Simulation summary

Within r2SCAN-L, Pb2HgSnTeSe3 [#6] (remark: doubtful: it includes the strain energy of another functional's geometry) is found to have a Pb2HgSnTe4–Pb2HgSnSe4 mixing energy (P2/m endmembers as reference) of -4.076 meV per atom.